First-principles data

Calculations on the reaction AlH3(NMe3) → AlH3* + NMe3* (AlH3(NMe3) = trihydrido(trimethylamine)aluminium) on bare TiN(100) surface (1.16 nm² cell) with r2SCAN+rVV10 (remark: not checked against measurements) yield a reaction energy (from the separated reactants to the adsorbed products) of -2.36 eV.

With optB88-vdW//r2SCAN+rVV10, we obtain for the reaction Ru(acac)3 → RuC15H21O6* (in which its C bonds to the surface's O; Ru(acac)3 = tris(acetylacetonato)ruthenium) on monoclinic ZrO2(-111), hydroxylated (4.5 bridging OH per nm²) (1.33 nm² cell) (remark: not checked against measurements) a reaction energy (from the separated reactants to the adsorbed products) of -1.48 eV.